Formula  Space group  System  Theory  Substitution energy E_sub [eV]
SnPdCa  #157  Cu_Pd defect (next to 6 Ca and 3 Sn), 1/9 substitution  r2SCAN+rVV10  1.27